Crystal & Symmetry & Functional & Electron occupation of the 5s subshell per tin atom & Band center ε_5s − E_F of occupied Sn states [eV] & Electron occupation of the 5p subshell per tin atom & Band center ε_5p − E_F of occupied Sn states [eV] \\
\hline
AuLa2Sn2 & C2/m & r²SCAN & 1.4 & -7.57 & 2.9 & -2.44 \\